Calculated properties

compound  case  functional  shortest adsorbate C–surface C bond length [Å]
CO adsorbate on a clean TiC(100) substrate  intact molecule, surface coverage 0.82 nm^-2  vdW-DF2  1.31